Simulation summary

We ran DFT-r2SCAN on a Ga atom (bonded to 4 O; to 5 O without the defect; 2.42 Å from the defect) at an O vacancy (charge +2; the missing O was bonded to 2 Ga and 2 Zn; nearest metals Ga at 2.2 Å, Ga at 2.4 Å, Zn at 2.5 Å, Zn at 2.8 Å and Ga at 3.4 Å) in amorphous gallium zinc oxide with an atomic Ga:Zn ratio of 5:1 (remark: not checked against measurements; a learned potential made the glass; without the cell's charged background, about 0.2 eV higher per unit of positive charge; with the core hole its sign may differ) and found that its initial-state Ga 1s binding energy relative to the average for gallium in the defect-free film is -0.05 eV and its initial-state Ga 1s core-level binding energy shift relative to the same atom in the defect-free structure is 0.36 eV.
We ran DFT-r2SCAN on a Ga atom (bonded to 5 O; 3.66 Å from the defect) at an O vacancy holding one H (charge -1; as H on metal; the missing O was bonded to 3 In and 1 Ga; nearest metals Ga at 1.8 Å, In at 2.2 Å, In at 2.4 Å, In at 2.7 Å and Ga at 2.8 Å) in amorphous indium gallium oxide with an atomic In:Ga ratio of 1:2 (remark: not checked against measurements; a learned potential made the glass; metals trap two of the electrons, and in HSE06 such forms are almost never as stable as charge +1; includes a lasting rearrangement of the glass; without the cell's charged background, about 0.2 eV higher per unit of positive charge; with the core hole its sign may differ) and found that its initial-state Ga 1s binding energy relative to the average for gallium in the defect-free film is -0.08 eV and its initial-state Ga 1s core-level binding energy shift relative to the same atom in the defect-free structure is 0.12 eV.
When a Ga atom (with a share of the trapped electrons; neighbours O at 1.88, 1.91 and 2.04 Å; nearest metal Zn at 2.37 Å; 5.64 Å from the defect) at interstitial H (charge -1; as a hydroxyl; nearest metals Ga at 2.4 Å, Ga at 2.4 Å, Ga at 2.6 Å, Ga at 2.9 Å and Ga at 3.0 Å) in amorphous gallium zinc oxide with an atomic Ga:Zn ratio of 2:1 is calculated with DFT-r2SCAN (remark: not checked against measurements; a learned potential made the glass; metals trap two of the electrons; includes a lasting rearrangement of the glass; without the cell's charged background, about 0.2 eV higher per unit of positive charge; with the core hole its sign may differ), the initial-state Ga 1s binding energy relative to the average for gallium in the defect-free film is -0.25 eV and the initial-state Ga 1s core-level binding energy shift relative to the same atom in the defect-free structure is -0.39 eV.
When a Ga atom (bonded to 4 O; 3.06 Å from the defect) at an O vacancy (charge +2; the missing O was bonded to 4 Ga; nearest metals Ga at 2.0 Å, Ga at 2.1 Å, Ga at 2.5 Å, Ga at 2.7 Å and Ga at 3.1 Å) in amorphous Ga<sub>2</sub>O<sub>3</sub> is calculated with DFT-r2SCAN (remark: not checked against measurements; a learned potential made the glass; without the cell's charged background, about 0.2 eV higher per unit of positive charge; with the core hole its sign may differ), the initial-state Ga 1s binding energy relative to the average for gallium in the defect-free film is -0.41 eV and the initial-state Ga 1s core-level binding energy shift relative to the same atom in the defect-free structure is -0.22 eV.
We ran DFT-r2SCAN on a Ga atom (bonded to 4 O; 2.69 Å from the defect) at interstitial H (charge -1; as H on metal; nearest metals Zn at 1.6 Å, Zn at 1.6 Å, Ga at 2.7 Å, Ga at 3.0 Å and Ga at 3.4 Å) in amorphous gallium zinc oxide with an atomic Ga:Zn ratio of 1:1 (remark: not checked against measurements; a learned potential made the glass; usually not the lowest form at this charge; includes a lasting rearrangement of the glass; without the cell's charged background, about 0.2 eV higher per unit of positive charge; with the core hole its sign may differ) and found that its initial-state Ga 1s binding energy relative to the average for gallium in the defect-free film is -0.02 eV and its initial-state Ga 1s core-level binding energy shift relative to the same atom in the defect-free structure is -0.07 eV.